{"formula": "Mo on Pd's site in amorphous Pd80Si20", "case": "mean over sites", "xc": "DFT (r2SCAN)", "remark": "not checked against measurements; a learned potential made the glass", "energy of substitution with Mo and Pd chemical potentials taken from the bulk elements [eV]": 1.43}
{"formula": "gaseous GaCl3(py)⁺", "case": "doublet, cation of: trichloro(pyridine)gallium", "xc": "ωB97X-D3(BJ)", "Ga Hirshfeld charge [e]": 0.51, "algebraically smallest Hirshfeld charge of an individual chlorine atom [e]": -0.12, "maximum Cl partial atomic charge (Hirshfeld) [e]": 0.05, "Hirshfeld charge on the pyridine ligand [e]": 0.51, "Hirshfeld spin population on the Ga atom": 0.01, "minimum Hirshfeld atomic spin population ρs(Cl)": 0.00}
{"formula": "pristine NiAl (110) facet", "case": "N atom (bonded to 2 Ni and 3 Al of the surface) of reacted NF3 (split into N (on Al and Ni) and 3 × F (on Al)), surface concentration Γ = 1.08 nm⁻²", "xc": "r2SCAN ΔSCF on r2SCAN+rVV10 geometries", "remark": "not checked against measurements; other products may be lower", "nitrogen 1s core-electron binding energy shift (ΔCEBE) from N bonded to 3 F in gaseous NF3, after addition of the work function of the surface without adsorbate [eV]": -12.87, "nitrogen 1s chemical shift (initial-state part, relative to nitrogen bonded to 3 F in NF3 vapour, after adding the work function of the surface without adsorbates) [eV]": -7.47, "core-hole screening part of ΔEB(N 1s) relative to N coordinated by 3 F in NF3(g), with the adsorbate-free work function Φ added [eV]": -5.40}
{"formula": "an extra O atom in amorphous Ta75Si25", "case": "in one cell, at the most stable site, with nearby atoms Ta 2.07, Ta 2.11, Ta 2.12, Ta 2.14, Ta 2.15 Å away, without zero-point energy", "xc": "PBEsol on rescaled r2SCAN geometries", "remark": "not checked against measurements; a learned potential made the glass", "E_sol (most stable site, per atom, vs. triplet O2 gas) [eV]": -3.97}
{"formula": "Au grown pseudomorphically on Rh(111)", "xc": "rev-vdW-DF2", "remark": "the same calculation in r2SCAN+rVV10 missed its lab check on wetting", "formation energy per atom of monolayer 1 relative to the unstrained bulk metal (negative = wetting) [eV]": -0.28, "energy change per atom on transferring metal from its unstrained bulk to monolayer 2 [eV]": 0.08, "energy change per atom on transferring metal from its unstrained bulk to monolayer 3 [eV]": 0.16, "areal energy cost of depositing the first monolayer from the bulk metal (negative if favorable) [J m⁻²]": -0.72, "adsorption energy per atom of the first monolayer, free-atom reference (positive = exothermic) [eV]": 3.65, "energy per film atom to move the first monolayer from on top of the substrate to just below its top layer [eV]": 0.86}
{"formula": "rhombohedral aluminium fluoride", "case": "Li at an interstitial site, Δμi = 0 for all elements, relative to the elemental phases", "xc": "hybrid DFT (HSE06)", "remark": "a lower state may be missing; not checked against measurements", "energy of defect formation with the Fermi level at the gap centre [eV]": -2.27, "lowest-formation-energy charge state at midgap [e]": 1, "formation energy at the VBM for charge state +1 [eV]": -7.53}
{"formula": "the gas-phase dissociative electron attachment e⁻ + TeBr3 → TeBr2⁻ + Br", "xc": "ωB97M-V//ωB97X-D3(BJ)", "remark": "not checked against measurements", "thermochemical threshold Eth(0 K) [eV]": -1.76}
{"formula": "the reaction SiClI* → SiI* + Cl* on Si-terminated IrSi(011) (axes b < a < c)", "xc": "rev-vdW-DF2", "remark": "not checked against measurements; an adsorbate has partly split", "surface reaction energy ΔE, each adsorbate in its own cell [eV]": 0.04}
{"formula": "monoclinic HfO2", "sg": "P21/c", "case": "Ni on Hf's site, charge -1, spin 1/2, about C1 symmetry, nucleus: Ni with 6 O at 1.86 to 2.22 Å, part of the defect and with the most spin", "xc": "hybrid DFT (HSE06)", "remark": "not checked against measurements; the ground state is unsure", "⁶¹Ni quadrupole coupling constant [MHz]": -38.1, "η": 0.14}
{"formula": "polar orthorhombic (Pca21) ZrO2 with Sb on 6.25% of the cation sites and compensating vacancies on 1.56% of the O sites", "case": "stress-free, one quasi-random Zr30Sb2O63 cell, uniform polarization reversal with the polar and spacer layers swapping roles", "xc": "DFT-LDA", "remark": "the same calculation in r2SCAN+rVV10 missed its lab check; real films switch at far lower fields", "Ec (intrinsic, max. path slope, forward) [MV/cm]": 10.8, "ideal coercive field from the steepest point of the switching energy profile, backward [MV/cm]": 7.0}
{"formula": "amorphous InGaZnO4 with 6.9 OH/nm²", "case": "reaction O-Ti(OiPr)3* + H2O → O-Ti(OH)(OiPr)2* + iPrOH (co-reactant's ligand exchange; following O-H* + Ti(OiPr)4 → O-Ti(OiPr)3* + iPrOH; the grafted Ti is bonded to one O and one OH of the surface), A = 1.16 nm² per surface cell", "xc": "r2SCAN+rVV10", "remark": "one patch of a glass that a learned potential made", "difference in zero-point energy between the transition state and the adsorbed state [eV]": -0.11, "zero-point vibrational contribution to the energy of the activated complex, relative to the separated reactants [eV]": 0.00, "zero-point correction to E_ads before reaction [eV]": 0.11, "ZPE(separated products) − ZPE(separated reactants) [eV]": 0.05}
{"formula": "B- and P-doped silica glass with B:P:Si = 3:2:14 (simulated as Si28B6P4O75)", "case": "reaction B-O + HCl → B-Cl + H-O of one molecule with one B-O bond, activated complex at one representative 1.38 Å bond, target B linked to 3 O, leaving-group O linked to 1 B and 1 P at 142° to that bond", "xc": "r2SCAN+rVV10", "remark": "the glass is a bond-switching model", "QTAIM charge of the attacked B center [e]": 2.38, "leaving O Bader charge [e]": -1.51, "net atomic charge of the molecule's Cl from Bader analysis [e]": -0.64, "Bader charge q(H) of the transferred atom [e]": 0.62}
{"formula": "AlN (wurtzite), Zn content 25% and W content 8.33% of cation sites", "case": "zero stress, one Al32Zn12W4N48 special quasirandom structure (SQS)", "xc": "hybrid DFT (HSE06)", "remark": "the same calculation in r2SCAN+rVV10 missed its lab check", "k_t² [%]": 5.0}
{"formula": "amorphous Al2O3 with 7.2 OH groups/nm²", "case": "I atom (bonded to Ti; accepting an H bond from O; one of 3 alike) of intact adsorbed TiI4, surface concentration Γ = 0.90 nm⁻²", "xc": "r2SCAN on r2SCAN+rVV10 geometries", "remark": "one small patch, and a learned potential made the glass; the surface is metastable, as it has a lower form; partly dissociated, with a bond stretched by over 18%; a bond of the surface opens", "atoms-in-molecules (AIM) charge on I in the ground state [e]": -0.45, "Bader atomic charge q(I) in the core-hole final state, hole charge counted [e]": 0.11, "increase in the adsorbate's Bader electron population with the core hole (an overestimate of the charge transfer)": 0.22, "full span of initial-state I 3d5/2 XPS shifts within the set of like atoms (highest − lowest) [eV]": 0.20}
{"formula": "H2 adsorbed on Ru(0001) precovered with 2.0 tmm per nm²", "case": "1.02 nm² cell, tmm: trimethylenemethane", "xc": "rev-vdW-DF2", "remark": "this method missed its lab check on clean surfaces", "surface binding energy of the adsorbate, Eb (negative if bound) [eV]": -0.42}
{"formula": "chlorine substituting for oxygen in amorphous indium gallium zinc oxide (In:Ga:Zn = 3:1:1)", "case": "O site, d(O–Ga) = 1.85, 1.95 Å and d(O–In) = 2.16 Å in the pristine structure, EF = E_CBM, chemical potentials from ½Cl2 and ½O2", "xc": "HISS", "remark": "a learned potential made the glass; not checked against measurements; one site in one model", "formation energy in charge state +1 [eV]": 1.09, "formation energy in charge state -1 [eV]": 3.91}
{"formula": "TiO2(101) (anatase, clean surface)", "case": "etch step SOCl2(g) → Cl (on 1 Ti) + SOCl (on 1 O and 1 Ti) (SOCl2 breaking its S-Cl bond), simulation cell of 1.16 nm²", "xc": "r2SCAN+rVV10", "remark": "so low a frequency is only rough", "lower bound on the imaginary frequency of the transition state [cm⁻¹]": 189}
{"formula": "MoOCl4* dissociation to MoCl4* + O* on H/Mo(110) with 5.3 H atoms/nm²", "case": "in-plane cell area 1.12 nm²", "xc": "r2SCAN+rVV10//rev-vdW-DF2", "remark": "the same calculation in rev-vdW-DF2 missed its lab check on clean surfaces' barriers; an adsorbed state may be short-lived; it may split as it lands; the saddle has no imaginary mode on a rigid slab", "activation energy from the adsorbed reactant [eV]": 0.00}
{"formula": "gas-phase silyl group transfer between NbF5 and SiH2Cl2 producing Nb(SiHCl2)F4 and HF", "xc": "CCSD(T)//ωB97X-D3(BJ)", "remark": "not checked against measurements; its basis overbinds saddles with such heavy atoms, so the barrier is probably too low", "enthalpic barrier at 298 K from infinitely separated reactants along the singlet reaction path [kJ/mol]": 170.1}
{"formula": "reaction Ti(N(CH3)2)3Cp(g) + 2 Al(CH3)2Cl(g) + 15/2 H2(g) → TiAl(s) + Al(CH3)Cl2(g) + 3 HCN(g) + 11 CH4(g)", "xc": "RPBE//rev-vdW-DF2", "remark": "this method missed its lab check, putting depositions too far uphill", "electronic energy change of the reaction, ΔE [eV]": -4.95, "free energy change of the reaction at 200 °C, 1 bar of each gas [eV]": -7.64, "free energy change of the reaction at 300 °C, 1 bar of each gas [eV]": -8.32, "free energy change of the reaction at 400 °C, 1 bar of each gas [eV]": -8.97}
{"formula": "HZO (HfZrO4)", "sg": "Pc", "case": "La at the Hf position, polar orthorhombic phase, Hf and Zr in alternate (001) planes, charge +1, spin 1, about C1 symmetry", "xc": "DD-PBE0 on HSE06 geometries", "remark": "a lower, rearranged state exists; the defect's images may have set the spin's place", "total spin population on the Hf atoms [electrons]": -0.04, "total spin population on the La atoms [electrons]": 0.04, "total spin population on the O atoms [electrons]": 2.02, "total spin population on the Zr atoms [electrons]": -0.02}
{"formula": "gas-phase dissociative electron attachment e⁻ + MeSH → CH2SH + H⁻", "case": "parent molecule: methanethiol", "xc": "B2GP-PLYP-D3(BJ)//ωB97X-D3(BJ)", "remark": "not checked against measurements", "thermochemical threshold Eth(0 K) [eV]": 3.43}
{"formula": "Si2Cl6 on the Ni/Si-terminated (111) surface of NiSi", "xc": "rev-vdW-DF2", "adsorption zero-point energy difference, adsorbed minus free state [eV]": 0.02, "net QTAIM charge on the adsorbate [e]": -0.07, "adsorbate-induced work function change, one adsorbate per 1.16 nm² [eV]": -0.15, "largest harmonic frequency of the adsorbed species [cm⁻¹]": 583}
{"formula": "V_O near the a-SiO2/a-InGaZnO4 interface, model 2", "case": "within a-InGaZnO4, 4.2 Å beyond interface 1, first shell of 3 Ga", "xc": "TASK", "remark": "one site in one model; shallow levels aren't counted; includes a wider rearrangement of the stack; a lower structure may be missing", "equilibrium charge state for EF = E_VBM of a-InGaZnO4 [e]": 2, "stable charge q with the Fermi energy at the amorphous InGaZnO4 conduction-band edge [e]": 0.00}
{"formula": "gas-phase ion-pair dissociation e⁻ + PtBr2(CO) → PtBr(CO)⁺ + Br⁻ + e⁻", "xc": "r2SCAN-D4//ωB97X-D3(BJ)", "remark": "not checked against measurements", "thermochemical threshold Eth(0 K) [eV]": 8.69}
{"formula": "gaseous WBr3", "case": "name: tungsten tribromide", "xc": "ωB97X-D3(BJ)", "distance from the tungsten centre to a ligand bromine atom [Å]": 2.385, "angle subtended at W by two Br atoms [°]": 120}
{"formula": "gallium(III) phosphide (GaP)", "sg": "F-43m", "case": "Sn_Ga at the Ga core of the Lomer edge dislocation, Burgers vector 1/2⟨110⟩, line along ⟨110⟩, glide plane (001), core structure: 5/7 ring, one defect per 15.4 Å of line", "xc": "HSE06 on r2SCAN geometries", "remark": "not checked against measurements; the crystal between the cell's cores is strongly sheared", "stable q (core site, EF − EV = Eg/2) [e]": 1, "stable q (bulk site, EF − EV = Eg/2) [e]": 1}
{"formula": "H2O adsorbed on α-cristobalite SiO2(101) with 2.4 OSiMe3 and 2.4 OH per nm²", "case": "coverage 0.61 per nm², intact", "xc": "RPBE-D3//r2SCAN+rVV10", "remark": "not checked against measurements; one of several forms of this termination", "adsorption energy, negative when adsorption is favourable [eV]": -0.63}
{"formula": "free pair of neutral manganese and platinum atoms", "case": "state: lowest found, energy reference: free atoms", "xc": "scalar-relativistic LDA", "remark": "not checked against measurements; lacks spin-orbit coupling, which matters here", "E_int at R = 1 Å [eV]": 141.7, "E_int at R = 1.1 Å [eV]": 84.74, "E_int at R = 1.2 Å [eV]": 50.13, "E_int at R = 1.3 Å [eV]": 29.13, "E_int at R = 1.4 Å [eV]": 16.51, "E_int at R = 1.5 Å [eV]": 8.405}
{"formula": "single V atom on free-standing graphene with a V4 pore formed by removing a C atom together with its three nearest neighbours, 6 rim atoms each capped by one H", "xc": "r2SCAN+rVV10", "remark": "this method missed its lab check; may not be converged", "transition-state energy for penetration relative to the free atom [eV]": -1.91, "energy of the penetration transition state referenced to bulk V [eV]": 3.00, "energy at the through-sheet saddle point with respect to an adatom on the defect-free sheet [eV]": -0.83}
{"formula": "bare Cu(111)", "case": "O atom (bonded to S, and to Cu of the surface) of intact adsorbed MeSO3H, coverage 1.14 per nm²", "xc": "r2SCAN ΔSCF on r2SCAN+rVV10 geometries", "remark": "not checked against measurements", "core-level O 1s binding-energy shift (relative to O bonded to S in gaseous MeSO3H, after adding the adsorbate-free surface's work function) [eV]": -1.35, "initial-state part of the O 1s shift (relative to O bonded to S in gaseous MeSO3H, after adding the adsorbate-free surface's work function) [eV]": 1.12, "final-state (screening) part of the O 1s shift (relative to O bonded to S in gaseous MeSO3H, after adding the adsorbate-free surface's work function) [eV]": -2.47}
{"formula": "gaseous FeI", "case": "name: iron monoiodide", "xc": "ωB97M-V//ωB97X-D3(BJ)", "Fe 4s character of the excess-electron orbital in the relaxed anion [%]": 62, "Fe 3d character of the excess-electron orbital in the relaxed anion [%]": 31, "r.m.s. radius of the attached electron's orbital in the geometry-optimised anion [Å]": 1.9}